Computed values

Task: estimate the r2SCAN result for CoRh2Pt5 (space group Fmmm).
Answer: shortest Co–Pt bond length 2.73 Å, shortest Pt–Pt distance 2.73 Å and shortest Rh–Rh distance 2.73 Å

Q: What does r2SCAN give for monoclinic La2SiO5?
A: The electron DOS mass mde is 1.8 m0, the effective DOS Nc (T = 300 K) is 5.9e+19 per cm³, the ΔE to next CB is 0.01 eV, the hole effective mass mh* is 7.4 m0, the valence-band density-of-states effective mass is 12 m0 and the effective density of states in the valence band at 300 K is 1.1e+21 per cm³.

Task: estimate the r²SCAN+rVV10 result for CaPbGeBr6 (space group P-31c).
Answer: calcium electric field gradient (Vzz) 0.33 ×10²¹ V/m², Ca quadrupolar asymmetry parameter ηQ 0.00, magnitude of e²qQ/h at the Ca site 0.325 MHz, highest-frequency Ca NQR line 0.070 MHz, lead electric field gradient (Vzz) 1.75 ×10²¹ V/m² and Pb quadrupolar asymmetry parameter ηQ 0.00

Task: estimate the r2SCAN result for Ca4Th3UN8 (space group R-3m).
Answer: mean atoms-in-molecules (AIM) basin volume for Ca 12.9 Å3, mean atoms-in-molecules (AIM) basin volume for Th 19.1 Å3, mean atoms-in-molecules (AIM) basin volume for U 17.1 Å3 and mean atoms-in-molecules (AIM) basin volume for N 16.9 Å3

Task: estimate the r2SCAN result for the 193Ir Mössbauer spectrum of LaY2Mg3Ir2Pd (space group Amm2).
Answer: Ir isomer shift δ (vs. Ir metal) 2.23 mm/s

Q: What does r²SCAN+rVV10 give for RbCuMgSe2 (space group Cmme)?
A: The selenium electric field gradient (Vzz) is 5.74 ×10²¹ V/m² and the Se quadrupolar asymmetry parameter ηQ is 0.79.

Task: estimate the r2SCAN result for filled skutterudite ThFe4P12.
Answer: mean net atomic charge of Th from Bader analysis 1.99 e, mean net atomic charge of Fe from Bader analysis 0.26 e and mean net atomic charge of P from Bader analysis -0.25 e

Q: What does r2SCAN give for Nb4Ni2C (space group Fd-3m)?
A: The mean net atomic charge of Nb from Bader analysis is 0.95 e, the mean net atomic charge of Ni from Bader analysis is -0.93 e and the mean net atomic charge of C from Bader analysis is -1.96 e.

Task: estimate the r²SCAN+SOC result for LiBa2Si3 (space group Fddd).
Answer: r2SCAN Eg w/ SOC 0.22 eV

Task: estimate the r2SCAN result for CuAl3Se5 (space group P1).
Answer: 3d orbital population per Cu atom (occupied states) 9.8, occupied Cu 3d band center relative to the valence band maximum -1.10 eV, 3p orbital population per Al atom (occupied states) 1.6, 4p orbital population per Se atom (occupied states) 4.6 and occupied Se 4p band center relative to the valence band maximum -3.18 eV

Q: What does HSE06 give for K3CaCd2F9 (space group P-3m1)?
A: The theoretical bandgap energy is 6.20 eV.

Q: What does r2SCAN give for Au5Zn4In (space group P4/mmm)?
A: The spectral reflectance R(λ) at 450 nm is 79 %, the spectral reflectance R(λ) at 550 nm is 76 %, the spectral reflectance R(λ) at 633 nm is 76 % and the spectral reflectance R(λ) at 650 nm is 76 %.

Q: What does r²SCAN+rVV10 shifted to the HSE06 gap give for C2H5BrN6PbS (space group P21/c)?
A: The direct absorption onset at α = 1 μm⁻¹ is 4.07 eV, the theoretical energy difference ΔE (absorption onset minus band gap) is 0.02 eV, the direct absorption onset at α = 10 μm⁻¹ is 4.25 eV, the direct contribution to the absorption coefficient at 589 nm is 0.00 per μm and the ideal solar conversion efficiency of a 0.5 micron thick PV cell without phonon-assisted absorption is 0.0 %.

Q: What does r2SCAN give for Cs2ZrMo3O12 (space group C2/c)?
A: The energy above hull (E_hull) is 0.0 meV per atom, the cohesive energy is 5.70 eV/atom and the mass density is 3.92 g/cm3.

Q: What does r2SCAN give for Ni8Si (space group I4/mmm)?
A: The shear modulus of elasticity is 98.8 GPa, the Young's modulus is 258 GPa, the Poisson's coefficient ν is 0.31, the mass density is 8.77 g/cm3, the K is 224 GPa and the universal anisotropy index A^U is 1.0.

Q: What does r2SCAN give for SnGe2Si (space group I-42d)?
A: The effective mass of holes in the a–b plane is 0.27 m0 and the c-axis hole effective mass is 0.25 m0.